Calculated properties

Compound & Space group & Method & Theoretical lowest direct bandgap [eV] \\
\hline
ordered Mg$_{0.5}$Zn$_{0.5}$PbSe$_2$ & P$\bar{4}$2m, No. 111 & GLLB-SC & 2.057 \\